With r2SCAN+rVV10, we obtain for RhSi$_{3}$As$_{3}$ [Cm] a D$_{calc}$ of 5.32 g/cc, a ΔE vs. competing phases of -14 meV per atom and a crystal binding energy relative to isolated atoms of 4.55 eV atom⁻¹.

Calculations on Nb$_{16}$Ac$_{2}$Ba$_{5}$O$_{40}$ [P2/m] (no spin) with r²SCAN yield a cell volume per atom of 13.8 Å³/atom.

With r2SCAN+rVV10, we obtain for CrAcS$_{3}$ [Imma] an electron DOS mass of 0.66 m₀, an electron effective mass in the lightest direction of 0.36 m₀, a maximum directional electron effective mass of 0.84 m₀, an energy of the next band above the CBM at the same k-point, relative to the CBM of 0.35 eV, a hole DOS mass of 0.64 m₀ and a smallest principal effective mass of holes of 0.24 m₀.

With r²SCAN, we obtain for Al$_{3}$FrO$_{5}$ [C2/c] a cell volume per atom of 17.1 Å³/atom.